Calculations on a neutral Si vacancy (site 2 of 4) in CoNiSi4 (P-1) (36-atom supercell) with PBE yield an average DOS within approximately ±0.4 eV of the Fermi level of 0.268 states/eV per atom. With PET-MAD-S 1.6 (machine-learned potential), we obtain for Pb2TeSe (P4/mmm) a volume of 32.5 Å³ per atom. With LDA, we obtain for a (001) slab of Ag2Li (P2/m) (13.5 Å thin film) an average DOS within approximately ±0.2 eV of the Fermi level of 0.310 states/eV per atom. Calculations on a Sb substitutional on Sn (4-fold site) in tin(IV) nitride (I41/amd) (1 out of 12) with PBEsol+D3(BJ) (remark: doubtful: it includes the strain energy of another functional's geometry) yield a substitution energy E_sub of 1.58 eV. With PBEsol, we obtain for a neutral Ga vacancy in a sheet of gallium(II) telluride (36-atom supercell) an E_vac − E_F of 5.18 eV. With PBE+D3, we obtain for GeSi2Sn5 (I-42m) an average DOS within approximately ±0.4 eV of the Fermi level of 0.044 states/eV per atom. With optB88-vdW, we obtain for Ba2SiGe3 (Imm2) (remark: doubtful: it includes the strain energy of another functional's geometry) a formation energy from the elements of -0.49 eV per atom. Calculations on a (110) slab of gallium(III) arsenide (12.1 Å thin film) with HSE06@PBE yield an electron affinity of 3.74 eV. When it is measured, the electron affinity is 4.07 eV (single crystal, (110) face, photoelectric threshold minus gap).